Calculated properties

selenium (Se) (space group Cmme), P = 6 GPa
functional: rVV10
D(E) averaged from about 0.4 eV below to about 0.4 eV above EF: 0.568 states/eV per atom